At the r²SCAN level, Be1 Co2 Rb2 S4 in P4₂/nnm, No. 134 shows a net magnetization of 0.00 μ_B/atom.
According to r²SCAN+rVV10, Li2SnSe3 in P-31m has a net magnetization of 0.00 μ_B/atom.
According to r²SCAN, As2 Cs3 Li3 in P6̄2m, No. 189 has a net magnetization of 0.00 μ_B/atom.
At the HSE06 level, Al1 K1 S4 Si1 in I4̄, No. 82 shows a net magnetization of 0.00 μ_B/atom.
According to PBE, Mn1 Ru4 Si3 in Im3̄m, No. 229 has a net magnetization of 0.38 μ_B/atom.
At the r²SCAN+rVV10 level, I6 Mo1 Rb1 in P2₁/m, No. 11 shows a net magnetization of 0.00 μ_B/atom.
According to r²SCANh, M'-YTaO₄ has a net magnetization of 0.00 μ_B/atom.
According to r²SCAN, HfTaN3 in R3c has a net magnetization of 0.00 μ_B/atom.
At the r²SCAN+U level, Cs2 Fe1 Mn1 O4 in I4̄, No. 82 shows a net magnetization of 0.12 μ_B/atom.
At the r²SCAN level, B3 Na3 O16 Si5 in P2₁, No. 4 shows a net magnetization of 0.00 μ_B/atom.
At the PBE level, Mo6AlGe in Pm-3 shows a net magnetization of 0.00 μ_B/atom.
At the r²SCAN+rVV10 level, K2LiCoBr6 in P-3m1 shows a net magnetization of 0.00 μ_B/atom.
According to r²SCAN+rVV10, As2 Ca1 Zn1 in Imm2, No. 44 has a net magnetization of 0.00 μ_B/atom.
According to r²SCAN, Ca in I4/mmm, No. 139 has a net magnetization of 0.00 μ_B/atom.
According to PBE, B1 Re1 in Cmcm, No. 63 has a net magnetization of 0.00 μ_B/atom.
At the r²SCAN level, Ga1 O6 Y3 in Cmc2₁, No. 36 shows a net magnetization of 0.00 μ_B/atom.